Simulation summary

[DD-RSH-CAM] CdI2-type hafnium disulphide, Au in an interstitial position: Au–S nearest-neighbour bond length for charge +3 = 2.42 Å, Au–S nearest-neighbour bond length for charge +2 = 2.51 Å, Au–S nearest-neighbour bond length for charge +1 = 2.61 Å
[RPBE//r2SCAN+rVV10] hydroxylated rutile SnO₂(110) (4.7 terminal OH nm⁻², 4.7 bridging OH nm⁻²), reaction O-ZnMe* + H2O → O-Zn(OH)* + CH4 (co-reactant's ligand exchange; following O-H* + ZnMe2 → O-ZnMe* + CH4; the grafted Zn is bonded to one O and one OH of the surface), A = 1.29 nm² per surface cell (remark: not checked against measurements; other bonds change too; sensitive to the slab's thickness): energy of the separated products relative to the separated reactants = -0.49 eV, reaction energy from separated reactants to adsorbed products, before desorption = -0.43 eV, ΔE_des of the gaseous product = -0.06 eV
[r2SCAN on HSE06 geometries] ferroelectric orthorhombic hafnia, La–H complex (La_Hf–Hᵢ), charge +1, spin 1/2, about C1 symmetry, nucleus: Hf with 7 O at 2.02 to 2.26 Å, 4.02 Å from the atom with the most spin (remark: a lower, rearranged state exists; the electron may be partly the host's own; the isotropic part lacks core polarization): ¹⁷⁷Hf Fermi contact hyperfine interaction = 11.9 MHz, ¹⁷⁷Hf dipolar HFC A_dip (A∥ = A_iso + 2A_dip) = 4.84 MHz
[r2SCAN+rVV10] amorphous Si₄₀O₇₀ (SiOₓ, x = 1.75), reaction Si-O + HCl → Si-Cl + H-O of one molecule with one Si-O bond, at one 1.65 Å bond picked for a low transition state, with the attacked Si bonded to 3 O and 1 Si, and the leaving O to 2 Si at an angle of 146° to the bond, in the product (remark: the glass is a bond-switching model): Si–O distance for the scissile bond (attacked to departing atom) = 3.17 Å, separation between the Si under attack and the incoming molecule's Cl = 2.12 Å, separation between the incoming molecule's Cl and the transferred H = 2.04 Å, distance of the transferred hydrogen atom from the leaving oxygen atom = 0.97 Å
[r2SCAN on HSE06 geometries] α-aluminum oxide in R3̄c, no. 167, Hf–vacancy complex (Hf_Al–v_O), charge -1, spin 1, about C1 symmetry, nucleus: O with 4 Al at 1.82 to 2.07 Å, 3.05 Å from the atom with the most spin (remark: the ground state is unsure): e²qQ/h for ¹⁷O = 2.48 MHz, net unpaired spin inside the atomic Voronoi polyhedron = 0.069 electrons
[r2SCAN+rVV10] vitreous Nb₂O₅, reaction Nb-O + HF → Nb-F + H-O of one molecule with one Nb-O bond, product of attack on Nb with 6 O ligands, at one bond of length 1.79 Å selected for a low TS, leaving O attached to 2 Nb at 144° relative to the bond (remark: a learned potential made the glass; other bonds change too; the molecule falls apart with no barrier; the attacked bond doesn't fully break): partial charge of the attacked niobium from Bader analysis = 2.91 e, partial charge (Bader) on the leaving O = -1.25 e, AIM charge on the fluorine atom from the reactant molecule = -0.74 e, Bader charge of the transferred hydrogen = 0.64 e
[rev-vdW-DF2] the reaction CH3C(CH2)(CH3)N* → CH3C(CH2)CH3* + N* on Si-terminated Mo3Si(110) precovered with 14.8 Si per nm², 1.35 nm² cell (remark: this method missed its lab check on clean surfaces' barriers; the surface itself rearranges; the layer rearranges into a higher form than its reference, and a lower one may exist; an adsorbed state may be short-lived; the layer rearranges into a lower form than its reference; the layer has a lower arrangement that the search missed; the barrier may be too low, as DFT didn't follow the whole path): ETS − E(separately adsorbed products) = 1.29 eV
[HSE06 on r2SCAN geometries] amorphous Ga2O3, O atom (bonded to 3 Ga; 3.20 Å from the defect) at an O vacancy holding one H (charge -1; as H on metal; the missing O was bonded to 3 Ga; nearest metals Ga at 1.7 Å, Ga at 1.9 Å, Ga at 2.1 Å, Ga at 3.1 Å and Ga at 3.3 Å) (remark: such values missed their lab check; a learned potential made the glass; metals trap two of the electrons; includes a lasting rearrangement of the glass): ¹⁷O C_Q = 5.37 MHz
[transition-state theory with Eckart tunneling on PBE0-D3(BJ)//ωB97X-D3(BJ)] gas-phase abstraction NbH3Cp2 + CH3 → NbH2Cp2 + CH4 (remark: not checked against measurements): log₁₀ of the second-order rate constant (cm³ molecule⁻¹ s⁻¹) in the infinite-pressure limit at 100 °C = -12.7, log₁₀ of the second-order rate constant (cm³ molecule⁻¹ s⁻¹) in the infinite-pressure limit at 200 °C = -12.6, log₁₀ of the second-order rate constant (cm³ molecule⁻¹ s⁻¹) in the infinite-pressure limit at 300 °C = -12.6, log₁₀ of the second-order rate constant (cm³ molecule⁻¹ s⁻¹) in the infinite-pressure limit at 400 °C = -12.5
[PBEsol ΔSCF on r2SCAN+rVV10 geometries] Mo(110) with one threefold-site O atom per two top-layer Mo atoms (2×1 periodicity), C atom (in C3H8N; bonded to 3 H and C) of reacted Hf(NEtMe)4 (split into C9H24HfN3 (on Mo and O) and C3H8N (on Mo)), at a coverage of 0.55/nm² (remark: its lab check passed, but had no case like this; other products may be lower): binding energy of the C 1s photoemission line (zero at the Fermi level, calibrated using one measured line) = 284.71 eV
[DFT (r2SCAN)] cubic gallium(III) arsenide, Si–vacancy complex (Si_Ga–v_Ga), charge 0, Cs symmetry, local vibrational mode: the 3rd highest of 3 (remark: the ground state's spin is unsure): KE(defect Si)/KE(mode) = 0.81, highest single-atom kinetic energy fraction of the mode among 3 As neighbors at 2.41 Å from the defect Si atom = 0.06, fractional contribution to the mode's kinetic energy from the 2nd largest contributor of 3 arsenic atoms 2.41 Å from the defect's silicon = 0.05, mode kinetic energy fraction on As at 2.41 Å from the defect Si atom (3rd highest value among 3 such neighbors) = 0.05, displacement angle θ relative to ⟨100⟩ (defect Si) = 7 degrees
[rev-vdW-DF2] the reaction ScI3* → ScI2* + I* on Al/Sc-terminated Al3Sc(111) precovered with 10.3 Sc per nm², 1.16 nm² cell (remark: this method missed its lab check on clean surfaces' barriers; the saddle has no imaginary mode on a rigid slab): transition-state energy referenced to the vapor-phase reactant = -4.20 eV, transition-state destabilisation relative to the clean surface, both energies referenced to the gas (positive = less stable) = -1.30 eV
[HISS] Cl occupying the oxygen site in amorphous 1:1:2 In-Ga-Zn oxide, O site originally coordinated by Ga (1.88 Å) and three Zn (2.02, 2.07 and 2.08 Å) (remark: a learned potential made the glass; not checked against measurements; one site in one model; one of its charges may have a lower form; may include the glass's own relaxation): (+1/-1) CTL below the CBM = -1.23 eV
[transition-state theory on r2SCAN+rVV10] otherwise clean GaN(101̄0) having one silicon atom in the nearest like top site not bonded to the site, reaction H* + H* → H2(g) (recombinative desorption) at two bonded surface atoms (Ga-H and N-H), A = 1.32 nm² per surface cell (remark: this method missed its lab check on barriers): log k (base 10, s⁻¹), 700 °C = 1.2, log k (base 10, s⁻¹), 900 °C = 3.3, log k (base 10, s⁻¹), 1100 °C = 4.8
[TASK] germanium vacancy close to the Ge(001)/HfO₂ interface, 0.5 Å into the Ge from interface 1, the upper (001) face of Ge against HfO2, at a site bonded to 2 Ge + 2 O (remark: one site in one model; shallow levels aren't counted; includes a wider rearrangement of the stack): charge state of lowest formation energy over the whole Ge band gap = 0.00 e
[DFT (r2SCAN)] Ru in P63/mmc, cleavage through a sheet of Cd on Ru sites in the (0001) plane, 3.95 Cd per nm² or 1 per 4 primitive cells of the plane, neutral cell, cut between atomic planes 2.13 Å apart (remark: r2SCAN probably overstates the clean faces' magnetism): largest site magnetic moment with the two halves moved rigidly far apart = 0.54 μB
[harmonic transition-state theory on RPBE//rev-vdW-DF2] the reaction Pt(CH3)(Cp)* → Pt(Cp)* + CH3* on Pt(111) (remark: an adsorbate's ring lies on the surface, and has nearly left its metal): log10 of the forward rate constant in s⁻¹ at 200 °C = 4.8, log10 of the forward rate constant in s⁻¹ at 300 °C = 6.2, log10 of the forward rate constant in s⁻¹ at 400 °C = 7.2
[PBEsol on HSE06 geometries] rutile GeO2 in P42/mnm, Ni on Ge's site, charge -1, spin 1/2, about D2h symmetry, nucleus: Ge with 6 O at 1.85 to 1.92 Å, 2.84 Å from the atom with the most spin, mean of 2 alike: e²qQ/h of ⁷³Ge = -18.9 MHz, net unpaired spin inside the atomic Voronoi polyhedron = 0.000 electrons
[DFT (LDA)] polar orthorhombic (Pca21) HfO2 with Ce on 12.5% of the cation sites, (111) film at -2% biaxial strain, one quasi-random Hf28Ce4O64 cell, uniform polarization reversal with oxygen crossing the cation planes, through Pbcm (remark: not checked against measurements): ferroelectric switching energy barrier = 149.8 meV per formula unit, relative energy of the reversed state (initial state = 0, dopants not redistributed) = 7.8 meV per formula unit, half the switched polarization along c = 70.7 μC/cm2
[DFT (r2SCAN)] amorphous In-Zn oxide (In:Zn = 1:1), O atom (bonded to 1 In and 2 Zn; 2.89 Å from the defect) at an O vacancy (charge +2; the missing O was bonded to 4 In; nearest metals In at 2.6 Å, In at 2.7 Å, In at 2.7 Å, In at 2.8 Å and Zn at 3.4 Å) (remark: not checked against measurements; a learned potential made the glass; includes a lasting rearrangement of the glass; without the cell's charged background, about 0.2 eV higher per unit of positive charge; with the core hole its sign may differ): initial-state O 1s core-level binding energy shift relative to the O average in the defect-free film = -0.14 eV, initial-state O 1s core-level binding energy shift relative to the same atom in the defect-free structure = 0.26 eV
[r2SCAN on HSE06 geometries] wurtzite gallium(III) nitride in P6₃mc, no. 186, Rh in an interstitial position, charge +2, spin 1/2, about Cs symmetry, nucleus: Ga with 4 N at 1.94 Å, 4.19 Å from the atom with the most spin (remark: the isotropic part lacks core polarization; in a test radical the isotropic part was over 25% off the all-electron value): A_iso(⁶⁹Ga) = 182 MHz, Ga-69 dipolar hyperfine constant A_dip (A∥ = A_iso + 2A_dip) = 13.6 MHz
[ωB97M-V//r2SCAN+rVV10] otherwise H-passivated diamond(001)-2×1, reaction Br* + H* → HBr(g) (recombinative desorption) at the two atoms of one dimer (C-Br and C-H), A = 1.01 nm² per surface cell (remark: r2SCAN+rVV10 missed its lab check on barriers; a higher saddle may lie on the way; a lower path may exist; the products lie above the transition state; the saddle covers only part of the step; the saddle may be that of another motion; the surface rearranged as it relaxed): E_act = 3.03 eV, overall energy barrier including desorption (largest rise from any state to a later one) = 3.36 eV
[rev-vdW-DF2] adsorbed SiH₃N(CH₃)₂ on the Si-terminated (101̄2) surface of NbSi₂ at a preadsorbed Si coverage of 13.7 atoms nm⁻², in-plane cell area 1.53 nm² (remark: the surface itself rearranges; the layer has a lower arrangement that the search missed): net Bader charge of the adsorbate = -0.03 e, adsorbate-induced work function change = -1.04 eV, highest harmonic wavenumber of the adsorbate = 3030 cm-1
[DFT (r2SCAN)] amorphous In-Ga oxide (In:Ga = 1:5), Ga atom (neighbours O at 1.82, 1.87 and 1.91 Å; nearest metal Ga at 2.85 Å; 2.47 Å from the defect) with the most spin in its sphere at an O vacancy holding one H (charge 0; as H on metal; the missing O was bonded to 3 Ga; nearest metals Ga at 1.9 Å, Ga at 1.9 Å, Ga at 2.5 Å, Ga at 3.3 Å and Ga at 3.5 Å) (remark: a learned potential made the glass; this form is never the stable one in HSE06): site-projected s spin magnetisation (PAW sphere) = 0.121 electrons, p-projected spin density integrated over the atomic PAW sphere = 0.114 electrons, spin-up minus spin-down d occupation in the atom's PAW sphere = 0.014 electrons